Within r2SCAN+rVV10, Ni(SCN)2 (C2/m, monoclinic) is found to have a shear modulus of 16 GPa and a Young's modulus of 42 GPa.

ZnAlPSe (R3m, rhombohedral) was studied in r2SCAN+rVV10, where its shear modulus equals 41 GPa and its Young's modulus equals 104 GPa.

Within r2SCAN+rVV10, PmAgSb2 (P4/nmm) is found to have a shear modulus of 37 GPa and a Young's modulus of 95 GPa.

Within DFT (r2SCAN), Mg2HfTa3N6 (P63/mcm) is found to have a shear modulus of 209 GPa and a Young's modulus of 501 GPa.

CoPt15Se16 (Fmmm, orthorhombic) was studied in DFT (r2SCAN), where its shear modulus equals 25 GPa and its Young's modulus equals 70 GPa.

BaMn3O6 (C2) was studied in DFT (r2SCAN), where its shear modulus equals 51 GPa and its Young's modulus equals 134 GPa.

Within DFT (r2SCAN), TaMn3Pt12 (P4/mmm, tetragonal) is found to have a shear modulus of 96 GPa and a Young's modulus of 254 GPa.

Zr4AlC2 (Cmcm, orthorhombic) was studied in DFT-PBEsol, where its shear modulus equals 97 GPa and its Young's modulus equals 241 GPa.